Calculated properties

1. tantalum niobium nitride (TaNb$_{7}$N$_{5}$) (Amm2, No. 38), neutral V$_\text{Nb}$ (site 2 of 4), 26 atoms per supercell: BEEF-vdW average DOS within approximately ±0.4 eV of the Fermi level 0.510 states/eV per atom
2. Sr-Pt-Zn compound Sr$_{2}$PtZn$_{7}$ (C222, No. 21): r2SCAN+rVV10 (remark: doubtful) average DOS within approximately ±0.4 eV of the Fermi level 0.419 states/eV per atom
3. La-Co compound LaCo$_{2}$ (Fd$\bar{3}$m, No. 227): PBEsol (remark: doubtful) average DOS within approximately ±0.4 eV of the Fermi level 1.353 states/eV per atom, spin polarisation near the Fermi level -31.62 %, maximum site-projected spin moment 0.372 Bohr magnetons
4. Sr-Au-Ga compound SrAu$_{2}$Ga$_{2}$ (Cmme, No. 67), Al$_\text{Ga}$ (5-fold site), site fraction 1/12: HSE06 average DOS within approximately ±0.4 eV of the Fermi level 0.345 states/eV per atom